Calculated properties

compound & system & theory & Si–H–Sn bond angle [degrees] \\
\hline
c-Si & H-Sn pair (H_i–Sn_Si), charge +1, Cs symmetry, atom: the defect's H, with 1 Si and 1 Sn as neighbours & r2SCAN & 151 \\